Calculated properties

1. alpha-quartz SiO2 in P3_221, point defect Sc_Si, net spin 1 μB at charge 0 and 0 μB at charge -1: HSE (remark: such energies were too low in their lab check) vertical transition energy for radiative electron capture, initial charge state 0 4.91 eV, E_opt (vertical), electron photoionization to the conduction band from charge -1 7.23 eV, E_em^vert (h⁺ capture, initial q = -1) 0.59 eV, vertical optical ionization energy, hole to the valence band, initial charge state 0 2.91 eV
2. diamond cubic Si, F_i–B_Si, charge 0, C1 but nearly Cs symmetry, local vibrational mode: the highest of 4, mainly a stretch of Si-B: r²SCAN fraction of the mode's kinetic energy localized on the defect's B atom 0.79, kinetic energy distribution (KED) fraction for one silicon atom 1.77 Å from the defect's fluorine 0.16, angle of the mode eigenvector to a ⟨111⟩ axis at the defect's boron atom 25 °
3. free pair of neutral ruthenium atoms, lowest electronic state found, relative to the separate atoms: scalar-relativistic MP2 (remark: not checked against measurements; less sure, as one determinant describes the pair poorly) interaction energy at a separation of 0.45 Å 3810.9 eV, interaction energy at a separation of 1.3 Å 33.68 eV
4. Al in Fm-3m, shear displacement of 1/6[11-2] across the (111) slip plane, under 3% tensile strain along the plane's normal, counting the work against that constant stress: RPBE on r2SCAN geometries (remark: not checked against measurements) unstable stacking-fault energy, relaxed only along the normal 116 mJ/m², generalised stacking fault energy at complete slip, with relaxation restricted to the normal direction 94.5 mJ/m²